With DFT (r2SCAN), we obtain for Nb-doped SnO2 (P42/mnm, 3.12% of Sn sites substituted, 8.6×10²⁰ cm⁻³) (neutral dopants arranged periodically, fixed undoped r2SCAN cell, without spin-orbit interaction) (remark: not checked against measurements; its carriers are neither clearly free nor bound) a mean energy of the second-lowest majority-spin Nb d level in the conduction band (above the valence band edge) of 3.88 eV, a bottom of the second-lowest majority-spin Nb d level in the conduction band (above the valence band edge) of 3.69 eV, a top of the second-lowest majority-spin Nb d level in the conduction band (above the valence band edge) of 4.08 eV, a filling of the second-lowest majority-spin Nb d level in the conduction band of 0.0 % and a share on Nb of the second-lowest majority-spin Nb d level in the conduction band of 67 %.